Simulation summary

Q: What does r²SCAN give for Sr$_{3}$WP$_{4}$ (P$\bar{4}$2$_{1}$c)?
A: The enthalpy of formation is -0.93 eV per atom.

Q: What does r²SCAN give for In$_{4}$C$_{3}$H$_{10}$SF$_{12}$ (Cm)?
A: The enthalpy of formation is -1.57 eV per atom.